DFT results

When As_{P} in Cu3P (P63cm) (1 out of 6) is calculated with SG4, the mean density of states in a window of roughly ±0.4 eV centred on E_F is 0.167 states/eV per atom. When Sn_{Al} in BaZn3Al4 (P4/mmm) (1 out of 16) is calculated with PBEsol, the mean density of states in a window of roughly ±0.4 eV centred on E_F is 0.334 states/eV per atom. We ran TM on Mn substituting for Fe in Zr3FeSi3 (C2/m) (1 in 6) and found that its mean density of states in a window of roughly ±0.4 eV centred on E_F is 0.535 states/eV per atom. We ran HSE06 on HfZr2NbZn8 (Cm) and found that its mean density of states in a window of roughly ±0.4 eV centred on E_F is 0.709 states/eV per atom.